{"compound": "bare ruthenium(0001)", "system": "tetrakis(dimethylamido)titanium adsorbed on a full inhibitor layer of acetic acid (bound by AcOH → C2H3O2* + ½ H2; 7.6 per nm²), less one molecule per cell,, lateral cell area 1.57 nm², under 10 Pa of gas", "method": "transition-state theory on r2SCAN+rVV10", "remark": "not checked against measurements; with estimated vibrations", "log10 of the equilibrium fractional coverage by the intact molecule at 250 °C, ignoring reactions": -10.1}
{"compound": "amorphous TiO2 surface with an OH density of 4.1 nm⁻²", "system": "H2O adsorbed on a full inhibitor layer of aniline (bound by aniline + OH* → C6H6N* + H2O; 2.7 per nm²), lateral cell area 1.46 nm², under 10 Pa of gas", "method": "transition-state theory on rev-vdW-DF2//r2SCAN+rVV10", "remark": "r2SCAN+rVV10 missed its lab check on layers' densities and losses; one patch of a glass that a learned potential made", "log10 of the equilibrium fractional coverage by the intact molecule at 250 °C, ignoring reactions": -6.9}
{"compound": "diamond cubic Si", "space_group": "Fd-3m", "system": "C on Si's site next to N on Si's site, charge 0, C3v symmetry, local vibrational mode: the 2nd highest of 2, 2-fold degenerate", "method": "HSE06 at r2SCAN's lattice", "harmonic mode frequency ω (64-site supercell, Brillouin zone sampled at one point) [cm^-1]": 684}
{"compound": "Σ5 (210)[001] symmetric tilt grain boundary in bcc Ta", "method": "PBEsol", "remark": "not checked against measurements; the cut leaves faces that lie above the crystal's plain ones; may depend on the cell's size", "work of separation (W_sep) [J m⁻²]": 4.64}
{"compound": "gas-phase DI channel e⁻ + HOI → 2e⁻ + OH⁺ + I", "method": "CCSD(T)//ωB97X-D3(BJ)", "remark": "not checked against measurements", "thermodynamic energy threshold E_thr at 0 K [eV]": 14.93}
{"compound": "an isolated pair of neutral Fe and Bi atoms", "system": "lowest electronic state found, relative to the separate atoms", "method": "scalar-relativistic PBE0", "remark": "not checked against measurements", "V(r = 0.35 Å) [eV]": 7725.0, "V(r = 0.4 Å) [eV]": 5286.4, "V(r = 0.45 Å) [eV]": 3745.9, "V(r = 0.5 Å) [eV]": 2713.6, "V(r = 0.6 Å) [eV]": 1457.5, "V(r = 0.7 Å) [eV]": 818.8}
{"compound": "amorphous InGaZnO4 quenched at 270 K/ps", "system": "Zn atom (bonded to 3 O and 1 H; to 4 O without the defect; 1.86 Å from the defect) at an O vacancy holding one H (charge +1; as H on metal; the missing O was bonded to 1 Ga and 3 Zn; nearest metals Ga at 1.8 Å, Zn at 2.1 Å, Zn at 2.3 Å, Zn at 2.8 Å and Zn at 2.9 Å)", "method": "HSE06 on r2SCAN geometries", "remark": "such values missed their lab check; a learned potential made the glass", "⁶⁷Zn quadrupolar coupling constant C_Q [MHz]": 35.4}
{"compound": "monoclinic HfO2", "system": "calcium atom occupying a hafnium lattice site (CaHf), μ_tot(q = -1) = 1 μB, μ_tot(q = -2) = 0 μB", "method": "HISS", "remark": "one charge is never the lowest (negative U); from an extrapolated curve; such values missed their lab check", "E(q = -1, R_eq of q = -2) − E(q = -1, R_eq of q = -1) [eV]": 1.41, "mean number of phonons emitted (Huang–Rhys factor) on relaxing in charge state -1 from the charge -2 geometry": 41}
{"compound": "Ta diffusion along the Σ9 (221)[1-10] symmetric tilt grain boundary in fcc Cu", "method": "PBEsol", "remark": "the same calculation in r2SCAN missed its lab check", "activation energy Q for diffusion parallel to [1-10], incl. any defect formation [eV]": 1.24, "activation energy Q for diffusion parallel to [11-4], incl. any defect formation [eV]": 1.44}
{"compound": "gas-phase ion-pair dissociation e⁻ + GeH2Br → GeHBr⁺ + H⁻ + e⁻", "method": "PBE0-D3(BJ)//ωB97X-D3(BJ)", "remark": "not checked against measurements", "thermodynamic energy threshold E_thr at 0 K [eV]": 10.44}
{"compound": "amorphous Al2O3 surface with an OH density of 7.2 nm⁻²", "system": "MoCl5 adsorbed on a full inhibitor layer of butyl(dimethylamino)dimethylsilane (bound by SiMe2(nBu)(NMe2) + H* → SiC6H15* + C2H7N; 2.7 per nm²), 1.11 nm² surface unit cell", "method": "r2SCAN+rVV10", "remark": "one patch of a glass that a learned potential made; the slab has a lower form", "d_min(Cl_molecule–H_inhibitor) [Å]": 2.78, "z(Mo, precursor) − z(top heavy atom, undisturbed layer) [Å]": -0.1, "Q_Bader(adsorbate) [e]": -0.05}
{"compound": "aqueous cleavage of the Si-Si bond of Si(SiH3)(CH3)(OH)-SiH3 (a cluster model of silicon with carbon) by F⁻", "system": "associative pathway, 3 additional explicit waters, etchant concentration 1 mol/L", "method": "ωB97M-V/SMD//B3LYP-D4", "remark": "this method missed its lab check", "gas-phase electronic energy component of the Gibbs free energy of activation at 25 °C [kJ/mol]": -82.9, "continuum solvation contribution to the Gibbs energy of activation at 25 °C [kJ/mol]": 78.6, "ΔZPE‡ at 25 °C [kJ/mol]": 7.4, "thermal contribution to the activation enthalpy (excluding zero-point energy) at 25 °C [kJ/mol]": -1.3, "−TΔ‡S (25 °C) [kJ/mol]": 56.3}
{"compound": "the reaction N2* → 2 N* on Mo(110)", "method": "harmonic transition-state theory on r2SCAN+rVV10//rev-vdW-DF2", "remark": "the same calculation in rev-vdW-DF2 missed its lab check on barriers", "decadic logarithm of the forward rate coefficient in s⁻¹ at 200 °C": 6.5, "decadic logarithm of the forward rate coefficient in s⁻¹ at 300 °C": 7.8, "decadic logarithm of the forward rate coefficient in s⁻¹ at 400 °C": 8.7, "log10 of the reverse rate constant in s⁻¹ at 300 °C, per site at unit coverages": -10.7, "log10 of the reactive sticking probability at 300 °C": 0.0}
{"compound": "α-cristobalite SiO2(101) with 4.9 single silanols per nm²", "system": "band of the rock of CH3 bonded to C (the lower in wavenumber of 2 such; 2 modes per cell) at the reacting site after the step O-H* + Hf(MeCp)2Me(OMe) → O-Hf(MeCp)2(OMe)* + CH4, 1.6 nm² cell", "method": "rev-vdW-DF2", "remark": "not checked against measurements; the product may have lower forms", "integrated IR absorption intensity per cell, polarised along the surface normal [km/mol]": 0.1}
{"compound": "bare NiSi (010) substrate (Pnma axes, b < a, c)", "system": "C atom (bonded to 3 H and S) of intact adsorbed MeSH, coverage 0.89 × 10¹⁴ cm⁻²", "method": "RPBE ΔSCF on r2SCAN+rVV10 geometries", "remark": "its lab check passed, but had no case like this; the thin slab distorts; the surface is metastable, as it has a lower form; at best metastable, as a reacted form is lower", "C 1s core-level binding energy (CLBE, Fermi-level reference, aligned to one measured peak) [eV]": 285.42}
{"compound": "GaH3(OH2)(g) dissociating to GaH3(g) and H2O(g)", "method": "CCSD(T)//ωB97X-D3(BJ)", "remark": "not checked against measurements", "0 K bond dissociation energy [eV]": 0.46}